DFT-HSE06 gives Ba2N2H (#15) an E_f of -0.52 eV atom⁻¹.
DFT-PBEsol gives In2Ga2Sb3As (P3m1) (-1.5% biaxial strain in the (0001) plane) a DOS within ~0.2 eV of E_F of 0.087 states/eV per atom, a strain energy E_s of 4.368 meV atom⁻¹ and a mean biaxial stress (tension positive) of -1.589 GPa.
DFT-PBEsol predicts that SrGa2 (#191) has a calculated electronic band gap of 0.00 eV.
DFT-PBEsol predicts that SiGe3S4Se4 (P1) has an E_f of -0.35 eV atom⁻¹.
DFT-r2SCAN gives CdHgSeTe (#6) (uniaxially strained by -1.6% along [001]) a minimum optical phonon frequency ω_min at the Γ point (imaginary modes negative) of 15.84 1/cm.
DD-RSH-CAM+SOC predicts that BeZn3Te4 (#115) (biaxial ε_∥ = -1.2%, (100) plane) has a calculated lowest direct band-gap energy E_dir of 2.544 eV.
r²SCAN+rVV10 gives ZnSn3O4 (#25) a hole effective mass m_h* harmonically averaged over directions of 0.522 m_e.
DFT-HSE06 gives InAl4Sb5 (Cm) (on the lattice of GaAl4Sb5) a calculated electronic band gap of 1.64 eV.
DFT-r2SCAN gives TlHF2 (#166) (uniaxially strained by +1% along [0001]) (remark: without LO-TO splitting) a highest-frequency Γ mode without LO–TO splitting of 1204 1/cm.
DFT-r2SCAN gives ZnNiP (#216) a cell volume per atom of 13.6 Å^3/atom.
DFT-r2SCAN predicts that MgZn4Se2Te3 (I-4m2) has a ρ of 5.100 g cm⁻³, an average nearest-neighbor distance of 2.577 Å, a cell length a of 4.249 Å, a lattice constant c of 29.81 Å and an average of the 4 shortest interatomic distances from the Zn site of 2.601 Å.
PBEsol+D3(BJ) gives NaAl2S3I (Cm) (-0.75% biaxial strain in the (001) plane) a calculated lowest direct band-gap energy E_dir of 2.384 eV.
PET-MAD-S 1.6 (machine-learned potential) predicts that GeSi5 (#156) (P = 1 GPa) has a mean phonon thermal conductivity κ_ph at a temperature of 300 K of 71.58 W/m-K, a lattice thermal conductivity κ_⊥ (normal to c) at 300 K of 81.90 W/m-K, a c-axis lattice thermal conductivity at 300 K of 50.92 W/m-K and a directionally averaged lattice thermal conductivity at 300 K without isotope scattering of 80.86 W/m-K.
DFT-PBEsol predicts that Sr3OS2 (P-3m1) has an elastic-constant Debye temperature T_D of 336.5 K.
DFT-HSE06 gives Co2HfSi2 (#139) (+3% (100) biaxial strain, out-of-plane dimension fixed) a DOS within ~0.2 eV of E_F of 0.301 states/eV per atom, a strain energy E_s of 33.26 meV atom⁻¹ and a mean biaxial stress (tension positive) of 12.88 GPa.
DFT-r2SCAN predicts that TlMgGaCl6 (#149) has an E_f of -1.57 eV atom⁻¹.
BLYP gives BaCa3Ag4Sn4 (#5) (remark: doubtful: it includes the strain energy of another functional's geometry) an excess enthalpy over a mechanical mixture of Imm2 BaAgSn and Imm2 CaAgSn of 15.44 meV atom⁻¹.
rVV10 predicts that ZrS2 (#186) has a calculated lowest direct band-gap energy E_dir of 1.438 eV.
DFT-PBEsol predicts that V4NiPd (#65) (biaxial ε_∥ = +1.5%, (001) plane) has a minimum optical phonon frequency ω_min at the Γ point (imaginary modes negative) of 80.24 1/cm.
SevenNet-0 (machine-learned potential) predicts that Ba3Hf2ZrO9 (P-3m1) has a stiffness matrix element C44 of 99.36 GPa, a ν (Hill average) of 0.252, a polycrystalline longitudinal elastic wave velocity v_l of 6.202 km/s, a speed of sound (shear waves, polycrystal) of 3.570 km/s and an elastic-constant Debye temperature T_D of 478.3 K.
r²SCAN+D3(BJ)-ATM predicts that Mg2ScZn6 (#191) (fixed Mg2TiZn6 cell) has a DOS within ~0.2 eV of E_F of 0.426 states/eV per atom.
DFT-PBEsol predicts that Sn2STe (#8) has an average of the 6 shortest interatomic distances from the Sn site of 3.010 Å.
GFN1-xTB (tight binding) gives anatase TiO2 (#141) (under uniaxial strain of +1.5% in the [110] direction, other dimensions fixed) a strain energy E_s of 1.846 meV atom⁻¹ and a tension-positive uniaxial stress of 3.794 GPa.
DFT-HSE06 gives Sr2AlVO6 (#225) (remark: without LO-TO splitting) a highest-frequency Γ mode without LO–TO splitting of 833 1/cm.